Simulation summary

Within PBEsol ΔSCF on r2SCAN+rVV10 geometries, a C atom (in C5MoO5; bonded to O and Mo, and to 3 W of the surface; C-O 1.31 Å, C-Mo 2.17 Å, C-surface W 2.20 to 2.32 Å) of the adsorbed product of the step Mo(CO)6 → Mo(CO)5* + CO* on W(110) (clean surface) (coverage 0.88 × 10¹⁴ cm⁻²) (remark: its lab check passed, but had no case like this; the product may have lower forms) is found to have a C 1s core-electron binding energy (CEBE) from EF on a scale anchored to one measured line of 284.85 eV.
Within r2SCAN+rVV10, a shorted capacitor of polar (Pca21) Hf0.5Zr0.5O2 (001) between Ir(001) electrodes (8 cation planes thick, ordered alloy, fcc Ir strained to fit the film, abrupt single-domain model, polarization counted from cubic fluorite) (remark: the same calculation in HSE06 missed its lab check; the electrode is strained by up to 7.4%; an electrode reconstructed) is found to have a φBn at the interface where P points from the electrode into the film of 2.29 eV, an n-type SBH (polarization into the interface) of 2.77 eV, a depth of the valence-band maximum below the electrode Fermi level (P away from the interface) of 2.32 eV and a hole barrier Φh at the interface with positive bound polarization charge of 1.84 eV.
the gas-phase dissociative electron attachment e⁻ + Mg(vinyl)Cl → MgCl⁻ + C2H3 was studied in PBE0-D3(BJ)//ωB97X-D3(BJ) (remark: not checked against measurements), where its 0 K thermochemical threshold energy equals 1.36 eV.
Within scalar-relativistic PBE0, a pair of neutral P and Ta atoms in vacuum (lowest-lying state found, central collision (b = 0), energy in the centre-of-mass frame) (remark: not checked against measurements) is found to have an internuclear separation at closest approach for E = 1000 eV of 0.569 Å and an internuclear separation at closest approach for E = 3000 eV of 0.4002 Å.
An O atom (bonded to 1 Ga and 3 Zn; 3.02 Å from the defect) at an O vacancy holding one H (charge +1; as H on metal; the missing O was bonded to 1 In and 2 Zn; nearest metals Zn at 1.8 Å, In at 2.0 Å, Zn at 2.8 Å, Zn at 2.9 Å and Zn at 3.0 Å) in amorphous In-Ga-Zn-O (In:Ga:Zn = 1:1:2) was studied in LAK on r2SCAN geometries (remark: such values missed their lab check; a learned potential made the glass), where its oxygen-17 quadrupolar coupling C_Q equals 3.32 MHz.
the first intermediate of Si–N bond scission in Si(NH2)3-NHSi(CH3)3 (SiCN cluster model) by aqueous HF2⁻ (3 further explicit waters, etchant at 1 mol/L, associative path; at this point: adduct) was studied in B3LYP-D4/C-PCM, where its Si(central)–N(leaving) bond length equals 1.750 Å, its internuclear separation R(Si–F) of the new bond equals 1.721 Å and its angle between the newly bound group and the leaving group at the reaction center equals 94 degrees.
the asymmetric [111] tilt grain boundary in fcc Cu with misorientation angle 8.9° and boundary planes (0 1 -1)/(1 5 -6) was studied in r2SCAN + Landauer transport (remark: this method missed its lab check; a lower structure may exist; may depend on the cell's size; may not be converged), where its RA equals 0.0533 fΩ m², its average reflection probability R for electrons incident from the (0 1 -1) grain equals 6.10 %, its average reflection probability R for electrons incident from the (1 5 -6) grain equals 5.63 % and its Landauer conductance per unit area equals 1.101 ×10¹⁵ S/m².
Within detailed balance with unit sticking on rev-vdW-DF2, cyclo[C(CH2CH3)(SiCl3)CHCHCHCH] adsorbed on δ-phase Ni2Si(100) with Ni termination (axes b < a < c) (remark: this method missed its lab check on binding energies) is found to have a log10 of the desorption rate constant in s⁻¹ at 200 °C of -1.7, a log10 of the desorption rate constant in s⁻¹ at 300 °C of 2.0 and a log10 of the desorption rate constant in s⁻¹ at 400 °C of 4.5.
An F atom (bonded to Si of the surface; one of 3 alike) of reacted ClF3 (split into Cl (on Si) and 3 × F (on Si)) on H-covered Si(100)-p(2×1) with all dimers doubly occupied (one H per dimer Si) (coverage 0.85 × 10¹⁴ cm⁻²) was studied in PBEsol ΔSCF on r2SCAN+rVV10 geometries (remark: other products may be lower), where its F 1s XPS binding energy referred to the vacuum level of the surface before adsorption and calibrated to a single measured peak equals 690.61 eV.
the gas-phase dissociation GaMe2(iBu) → GaMe(iBu) + CH3 was studied in r2SCAN-D4//ωB97X-D3(BJ) (remark: not checked against measurements), where its BDE at 0 K equals 2.97 eV.
Within rev-vdW-DF2, the (102) surface of VAl3 (I4/mmm) (axes: 3.8 × 3.8 × 8.3 Å) (remark: not checked against measurements) is found to have a surface energy of 2.15 J/m².
Within HSE06 on r2SCAN geometries, an O atom (bonded to 2 In, 1 Ga and 1 Zn; 2.71 Å from the defect) at an O vacancy (charge 0; the missing O was bonded to 2 In and 1 Ga; nearest metals In at 1.9 Å, In at 1.9 Å, Ga at 3.0 Å, In at 3.1 Å and Ga at 3.5 Å) in amorphous InGaZnO4 (a-InGaZnO4) (remark: such values missed their lab check; a learned potential made the glass) is found to have an oxygen-17 quadrupolar coupling C_Q of 5.04 MHz.
Within DFT (r2SCAN), a hydroxyl's H at interstitial H (charge -1; with two electrons trapped on metals) in amorphous Ga2O3 (a-Ga2O3) (remark: such values missed their lab check, which had only other elements; a learned potential made the glass; most sites include a lasting rearrangement of the glass; most sites are probably less stable than at charge +1) is found to have an absolute ²H quadrupole coupling constant C_Q, averaged over 16 sites of 0.233 MHz, a smallest absolute ²H quadrupole coupling constant C_Q among 16 sites of 0.117 MHz, a max abs(C_Q) for ²H over 16 sites of 0.307 MHz and a spread (1 s.d.) in the absolute value of the nuclear quadrupole coupling constant C_Q of ²H among 16 sites of 0.052 MHz.
Within r2SCAN+rVV10, a C atom (in C14H17Ru; bonded to H, 2 C and Ru; one of 4 alike) of reacted Ru(EtCp)2 (split into C14H17Ru (on Al and Ru) and H (on Ru)) on pristine RuAl (110) facet (coverage 1.00 × 10¹⁴ cm⁻²) (remark: other products may be lower) is found to have a r(C-H) of 1.08 Å, a d_min(C–C) of 1.44 Å, a maximum C–C bond length of 1.47 Å, a r(C-Ru) of 2.27 Å and a Δz above the uppermost heavy atom of the adsorbate-free surface of 3.2 Å.
A surface Si atom (bonded to 3 Co and Si, and to N of the adsorbate; 0.1 Å above the adsorbate-free surface's top heavy atom) beside reacted SiH3(NEt2) (split into C4H12NSi (on Co and Si) and H (on Co and Si)) on Si-terminated bare CoSi2(111) surface (outermost trilayer Si-Co-Si) (coverage 0.91 × 10¹⁴ cm⁻²) was studied in r2SCAN ΔSCF on r2SCAN+rVV10 geometries (remark: its lab check passed, but had no case like this; other products may be lower), where its Si 2p3/2 core-electron binding energy (CEBE) from EF on a scale anchored to one measured line equals 99.52 eV, its Si 2p3/2 core-level shift with respect to the substrate line equals 0.13 eV, its initial-state component of the Si 2p3/2 binding energy shift with respect to the substrate line equals 0.16 eV and its final-state term of ΔEB(Si 2p3/2) relative to the substrate peak equals -0.03 eV.
The reaction Al-N + H2O → Al-OH + H-N of one molecule with one Al-N bond in non-crystalline Al3O3N (avg. over 3 typical bond sites) was studied in r2SCAN on r2SCAN+rVV10 geometries (remark: the same calculation in r2SCAN+rVV10 missed its lab check on reaction energies; a learned potential made the glass; the search is unsure in glasses with a metal; many such bonds gave no path; at some sites the attacked bond doesn't fully break), where its ΔE_rxn (vs. free molecule + empty glass, negative = favourable) equals 0.61 eV.
NbPSe (Immm) (r2SCAN-optimized geometry with lattice parameters a < b < c) was studied in DFT (r2SCAN), where its G/A (ballistic) across (001) equals 0.216 ×10¹⁵ S/m², its G/A (ballistic) across (100) equals 0.324 ×10¹⁵ S/m², its G/A (ballistic) across (010) equals 0.333 ×10¹⁵ S/m², its G/A (ballistic) across (110) equals 0.351 ×10¹⁵ S/m², its G/A (ballistic) across (101) equals 0.318 ×10¹⁵ S/m² and its G/A (ballistic) across (011) equals 0.327 ×10¹⁵ S/m².
The etch step (*O)2SiF2 + FNO(g) → (*O)SiF3 + *ONO (FNO breaking the Si-O back bond; once the site has reacted with 1 HF) on α-cristobalite SiO2(101) with 4.9 F per nm² (1.63 nm² cell) was studied in r2SCAN+rVV10 (remark: not checked against measurements), where its pre-reaction adsorption energy (negative = favorable) equals -0.21 eV, its energy of reaction (infinitely separated reactants to product) equals -0.29 eV and its reaction energy at the most favourable site found (product relative to separated reactants) equals -0.39 eV.
Within r2SCAN+rVV10//rev-vdW-DF2, the formation of NiCl2* and CH3N(CH2)CH2CH2N(CH3)CH3* from Ni(CH3N(CH2)CH2CH2N(CH3)CH3)Cl2* on NiAl(110) terminated by both Al and Ni atoms (remark: this method puts whole depositions too far uphill) is found to have a ΔEr (each adsorbed species calculated separately) of -0.05 eV.
Within hybrid DFT (HSE06), interstitial-type H defect near the boundary of non-crystalline SiO2 on non-crystalline InGaZnO4 (depth of 5.7 Å in amorphous SiO2 from interface 1, 1 O neighbor(s) in charge state +1, 1 Si neighbor(s) in charge state -1) (remark: one site in one model; one charge is only metastable; includes a wider rearrangement of the stack; its depth differs with its charge; this method missed its lab check; includes rebonding) is found to have a configuration coordinate displacement ΔQ for the +1/-1 transition of 20.6 amu^½ Å.
Within hybrid DFT (HSE06), a beryllium–vacancy defect pair (Be_Al–V_Al) in wurtzite AlN (spin state with total moment 1 μB for defect charge +1 and 0 μB for defect charge 0, metastable form of the defect at charge 0) (remark: the same atoms are lower as another defect; such values missed their lab check) is found to have an energy released on relaxing charge state +1 from the equilibrium geometry of charge state 0 to its own of 0.66 eV, a S (q = +1, from the q = 0 geometry) of 10, an effective vibrational energy ħΩ of the charge +1 state along the +1/0 configuration coordinate of 54 meV, an energy released on relaxing charge state 0 from the equilibrium geometry of charge state +1 to its own of 0.82 eV, a S (q = 0, from the q = +1 geometry) of 12 and an effective vibrational energy ħΩ of the charge 0 state along the +1/0 configuration coordinate of 60 meV.
Within LAK, AgSbTe2 (P4/mmm) (r2SCAN structure) (remark: without dispersion, so weakly bound layers or chains may lie too far apart; the lattice has imaginary phonons at 295 K in one or more functionals) is found to have a G/A (ballistic) across (001) of 0.262 ×10¹⁵ S/m², a G/A (ballistic) across (100) of 0.416 ×10¹⁵ S/m², a G/A (ballistic) across (110) of 0.365 ×10¹⁵ S/m², a G/A (ballistic) across (101) of 0.405 ×10¹⁵ S/m² and a G/A (ballistic) across (111) of 0.383 ×10¹⁵ S/m².
Within DFT-PBEsol, an Ni(111) substrate with a pseudomorphic Os coating (remark: the same calculation in r2SCAN+rVV10 missed its lab check on wetting; the program warned about an electronic state) is found to have a layer-resolved formation energy per atom, ML 3, relative to unstrained bulk metal of 1.27 eV and a first-monolayer subsurface energy relative to the surface overlayer, per atom (negative if burial is favoured) of 0.04 eV.
Within PBE0-D3(BJ)//ωB97X-D3(BJ), the gas-phase dissociative ionization e⁻ + SiHMe3 → SiMe3 + H⁺ + 2 e⁻ (remark: not checked against measurements) is found to have a 0 K thermochemical threshold energy of 17.43 eV.